Computed values

With DFT-PBEsol, we obtain for AuBaGe in P-6m2 a density of states N(E) averaged over approximately EF ± 0.2 eV of 0.843 states/eV per atom and an average Fermi velocity of 3.535 10⁵ m/s.